First-principles data

According to DFT-r2SCAN, the (100) facet of IrCuZnGa (space group I-4m2, No. 119) (9.5 Å slab) has an average DOS within approximately ±0.2 eV of the Fermi level of 0.321 states/eV per atom.
At the PBEsol+SOC level, TiPt₂Al₄ (space group R-3m, No. 166) shows an average DOS within approximately ±0.2 eV of the Fermi level of 0.579 states/eV per atom, a maximum atom-resolved spin moment of 0.493 μ_B and a largest magnitude of the atomic orbital moment μL of 0.014 μ_B.
At the DFT-PBEsol level, the (100) surface of Ca2Pd2Ag (space group Immm) (4.5 Å film) (remark: doubtful) shows an average DOS within approximately ±0.2 eV of the Fermi level of 0.455 states/eV per atom.
At the DFT-PBEsol level, the (001) facet of Sc₄FeTe (space group C2/c, No. 15) (7.6 Å slab) shows an average DOS within approximately ±0.2 eV of the Fermi level of 1.068 states/eV per atom.